Computed values

Formula	Space group	Theory	Remark	Energy of mixing ΔE_mix (reference states: Sc₂Ga₂YN₅ and Sb₂Ga₂YN₅, both in space group I4̄m2) [meV/atom]
ScSbGa2YN5	Imm2	r2SCAN+SOC	doubtful: it includes the strain energy of another functional's geometry	7.540